Calculations on ordered YSc1.5In0.5N3 (space group P3m1, no. 156) (same cell size and shape as Y2Sc3GaN6) with GGA-PBEsol yield a mean distance to the nearest neighbour of 2.262 Å and a mean distance from the In site to its 6 nearest neighbours of 2.294 Å.
With GGA-PBE, we obtain for Li2MnCoAs2 (space group P-4m2) (+2.4% biaxial strain in the (001) plane, other dimensions held) (remark: doubtful) a mean distance to the nearest neighbour of 2.526 Å, a shortest distance from Co to its first shell of neighbours of 2.425 Å and a longest distance from Co to its first shell of neighbours of 2.861 Å.
With GGA-PBEsol, we obtain for NiCuMg (space group P3m1, no. 156) (same cell size and shape as NiCuIn) a mean distance to the nearest neighbour of 2.536 Å and a mean distance from the Mg site to its 12 nearest neighbours of 2.793 Å.
Calculations on Mg2Mn3AlSe8 (space group R-3m) (+2% biaxial strain in the (11-20) plane, other dimensions held) with GGA-PBEsol yield a mean distance to the nearest neighbour of 2.578 Å, a shortest distance from Mn to its first shell of neighbours of 2.574 Å and a longest distance from Mn to its first shell of neighbours of 2.591 Å.
Calculations on MoSeTe (space group R3m) (+2.4% biaxial strain in the (0001) plane, other dimensions held) with PBE+D3(BJ) yield a mean distance to the nearest neighbour of 2.612 Å, a shortest distance from Mo to its first shell of neighbours of 2.557 Å and a longest distance from Mo to its first shell of neighbours of 2.721 Å.
With GGA-PBE, we obtain for L11 CuPt (space group R-3m) (on the lattice of NiPt) a mean distance to the nearest neighbour of 2.640 Å and a mean distance from the Cu site to its 12 nearest neighbours of 2.678 Å.
With r²SCAN, we obtain for a sheet of Zn3CdBr8 (on the lattice of Zn3CoBr8) a mean distance to the nearest neighbour of 2.631 Å, a height between the outermost atoms of 3.078 Å and a mean distance from the Cd site to its 6 nearest neighbours of 2.733 Å.
Calculations on Ba3SrNb2O9 (space group P63/mmc) (+1.5% uniaxial strain along [1-100], other dimensions held) with GGA-PBEsol yield a mean distance to the nearest neighbour of 2.156 Å, a shortest distance from O to its first shell of neighbours of 1.877 Å and a longest distance from O to its first shell of neighbours of 2.164 Å.